## gas-phase formation of InH2Cl and BH2Cl from InHCl2 and BH3 via ligand exchange
ωB97X-D3(BJ) results
length of the newly formed In–H bond in the first product: 1.70 Å
MBO of the newly formed In–H bond in product 1: 0.95
Hirshfeld charge q(In) in the first product: 0.55 e